Calculated properties

Crystal, Space group, Functional, Result
cubic Nb6InSn, #200, DFT (r2SCAN), elastic constant (C11) 223 GPa; elastic constant (C12) 138 GPa; elastic constant (C44) 8.0 GPa
NdMg5Ni, Cmcm, DFT (r2SCAN), elastic constant (C44) 24.2 GPa; elastic constant (C55) 50.7 GPa; elastic constant (C66) 33.7 GPa
rhombohedral LaNiSi2, #166, DFT (r2SCAN), elastic constant (C11) 228 GPa; elastic constant (C12) 84.1 GPa; elastic constant (C13) 63.7 GPa; elastic constant (C33) 179 GPa; elastic constant (C44) 81.5 GPa; elastic constant (C14) 39.7 GPa
monoclinic Mg3In4Sn, #12, DFT (r2SCAN), elastic constant (C46) -1.3 GPa
Rh3Zn7, C2/m, DFT (r2SCAN), elastic constant (C46) -6.4 GPa
monoclinic Zr8O3N2, #12, DFT (r2SCAN), elastic constant (C46) -6.5 GPa
orthorhombic PtZn2, #63, DFT (r2SCAN), elastic constant (C44) 47.2 GPa; elastic constant (C55) 51.0 GPa; elastic constant (C66) 47.3 GPa
orthorhombic Y2MgCu2, #65, DFT (r2SCAN), elastic constant (C44) 14.4 GPa; elastic constant (C55) 30.1 GPa; elastic constant (C66) 42.5 GPa
KNaPrNbO5, P4/nmm, DFT (r2SCAN), elastic constant (C11) 185 GPa; elastic constant (C12) 39.3 GPa; elastic constant (C13) 46.8 GPa; elastic constant (C33) 114 GPa; elastic constant (C44) 31.5 GPa; elastic constant (C66) 29.2 GPa
Zr5CBi3, P63/mcm, DFT (r2SCAN), elastic constant (C11) 172 GPa; elastic constant (C12) 74.7 GPa; elastic constant (C13) 63.7 GPa; elastic constant (C33) 193 GPa; elastic constant (C44) 41.3 GPa
monoclinic ZnRuO4, #13, DFT (r2SCAN), elastic constant (C46) 1.4 GPa
TiGeSe3, Pnma, r2SCAN+rVV10, elastic constant (C44) 11.9 GPa; elastic constant (C55) 15.4 GPa; elastic constant (C66) 27.3 GPa